formula  space group  method  remark  result
CuHfO3  Cc  r2SCAN meta-GGA  -  largest atomic moment 0.64 μB; magnetisation 0.00 T; lead of parallel spins over the best other order -13 meV per magnetic atom
Ba4Ni5Ti4O20  P3m1  r2SCAN+U  -  largest atomic moment 1.67 μB; magnetisation 0.00 T; lead of parallel spins over the best other order -39.8 meV per magnetic atom
CaCu2AuTc4O12  Immm  r2SCAN+U  -  largest atomic moment 1.44 μB; magnetisation 0.00 T
Sr2TiF6  Cmcm  r2SCAN+U  the magnetic order is undecided  largest atomic moment 1.53 μB; magnetisation 0.18 T; lead of parallel spins over the best other order -0.2 meV per magnetic atom